Calculated properties

compound & space group & case & method & remark & result \\
\hline
disilicon dinitride oxide & Cmc2$_{1}$ & O$_{\mathrm{N}}$-V$_{\mathrm{Si}}$, charge state +1 & r2SCAN & - & Bader partial charge q on one nitrogen atom lying 1.2 Å from the defect center 0.23 e; Bader charge of one O atom 1.8 Å from the defect center (lower value of the 2 types at that distance) -1.62 e; Bader charge on a single O atom at 1.8 Å from the defect centre, the higher of 2 distinct values there -0.86 e; Bader partial charge q on one nitrogen atom lying 1.9 Å from the defect center -1.06 e; Bader partial charge q on one silicon atom lying 2.6 Å from the defect center 2.35 e; Bader partial charge q on one silicon atom lying 2.7 Å from the defect center 2.38 e \\
β-Si3N4(0001) with 6.0 NH2 and 6.0 NH per nm² & - & surface N atom (bonded to 2 Si, and to Hf of the adsorbate; 1.4 Å below the adsorbate-free surface's top heavy atom) beside the adsorbed product of the step Hf-N-H* + Ti(NMe2)4 → Hf-N-Ti(NMe2)3* + HNMe2 (earlier: HfCl4 binds at N-H and loses Cl as HCl, then NH3 replaces the grafted group's Cl with NH2, releasing HCl (three times)), coverage 0.67 per nm² & r2SCAN on r2SCAN+rVV10 geometries & the product may have lower forms & ground-state Bader charge of N -2.18 e; final-state partial charge on N from Bader analysis, including the charge of the core hole -1.64 e \\
bare GaN(10-10) & - & surface N atom (bonded to 3 Ga, and to Mo of the adsorbate; 0.1 Å above the adsorbate-free surface's top heavy atom; one of 2 alike) beside the adsorbed product of the step MoO2Cl2 → MoO2Cl* + Cl*, coverage 1.01 per nm² & r2SCAN on r2SCAN+rVV10 geometries & the product may have lower forms & ground-state Bader charge of N -1.54 e; final-state partial charge on N from Bader analysis, including the charge of the core hole -1.32 e; range (max − min) of N 1s shifts over like atoms in the initial-state approximation 0.19 eV \\
(0001) face of ruthenium with 25% of its hcp hollows filled by oxygen in a 2×2 superstructure & - & N atom (bonded to 2 H and N; donating an H bond to O) of intact adsorbed N2H4, adsorbate coverage of 0.99 per nm² & r2SCAN on r2SCAN+rVV10 geometries & - & ground-state Bader charge of N -0.78 e; final-state partial charge on N from Bader analysis, including the charge of the core hole -0.96 e; number of electrons gained by the adsorbate on core-hole formation from Bader analysis, which overestimates the charge transfer 0.45 \\
amorphous SiO$_{2}$ surface at a coverage of 4.1 OH per nm² & - & N atom (in C8H26N4Zr; bonded to 2 C and Zr; one of 2 alike) of reacted Zr(NMe2)4 (turned into C8H26N4Zr (with H2 from the slab, on O)), adsorbate coverage of 0.69 per nm² & r2SCAN on r2SCAN+rVV10 geometries & one small patch, and a learned potential made the glass; the surface is metastable, as it has a lower form; other products may be lower & ground-state Bader charge of N -1.30 e; final-state partial charge on N from Bader analysis, including the charge of the core hole -1.22 e; number of electrons gained by the adsorbate on core-hole formation from Bader analysis, which overestimates the charge transfer 0.13 \\
h-boron nitride & P6$_{3}$/mmc & V$_{\mathrm{N}}$ center, at the measured lattice, charge -1, atom: N with 3 B at 1.43 to 1.48 Å, 2.5 Å from the defect & r2SCAN & the vacancy's electrons may be shared out unevenly & ground-state Bader charge of N -2.23 e; shift in the QTAIM atomic charge of N from its value in the defect-free crystal -0.01 e \\
wurtzite AlN & P63mc & Si on N's site, charge -1, atom: N with 4 Al at 1.85 to 1.90 Å, 3.2 Å from the defect & r2SCAN & - & ground-state Bader charge of N -2.40 e; shift in the QTAIM atomic charge of N from its value in the defect-free crystal 0.00 e \\
bare RuAl(110) & - & N atom (bonded to 2 Ru and Al of the surface) of reacted NO (split into N (on Al and Ru) and O (on Al and Ru)), coverage 1.00 per nm² & r2SCAN on r2SCAN+rVV10 geometries & other products may be lower & ground-state Bader charge of N -1.07 e; final-state partial charge on N from Bader analysis, including the charge of the core hole -1.06 e; number of electrons gained by the adsorbate on core-hole formation from Bader analysis, which overestimates the charge transfer 1.00 \\
clean NiAl(110) & - & N atom (bonded to 2 C and Al) of intact adsorbed Al(NMe2)3, adsorbate coverage of 1.08 per nm² & r2SCAN on r2SCAN+rVV10 geometries & - & ground-state Bader charge of N -1.49 e \\
adsorbate-free W(110) & - & N atom (bonded to 3 C, and to W of the surface) of intact adsorbed NMe3, adsorbate coverage of 0.88 per nm² & r2SCAN on r2SCAN+rVV10 geometries & - & ground-state Bader charge of N -1.15 e; final-state partial charge on N from Bader analysis, including the charge of the core hole -1.14 e; number of electrons gained by the adsorbate on core-hole formation from Bader analysis, which overestimates the charge transfer 0.35 \\
adsorbate-free Mo(110) & - & N atom (bonded to 2 C and Ta; one of 2 alike) of intact adsorbed Ta(NMe2)5, adsorbate coverage of 0.89 per nm² & r2SCAN on r2SCAN+rVV10 geometries & partly dissociated, with a bond stretched by over 18%; at best metastable, as a reacted form is lower; the hole is probably overscreened in this small cell; a charge-transfer final state, so the main line may lie higher & final-state partial charge on N from Bader analysis, including the charge of the core hole -1.18 e; number of electrons gained by the adsorbate on core-hole formation from Bader analysis, which overestimates the charge transfer 0.87 \\
clean TiN(100) & - & N atom (bonded to 2 N, and to Ti of the surface) of intact adsorbed benzotriazole, adsorbate coverage of 0.86 per nm² & r2SCAN on r2SCAN+rVV10 geometries & - & ground-state Bader charge of N -0.27 e; final-state partial charge on N from Bader analysis, including the charge of the core hole -0.55 e; number of electrons gained by the adsorbate on core-hole formation from Bader analysis, which overestimates the charge transfer 1.05 \\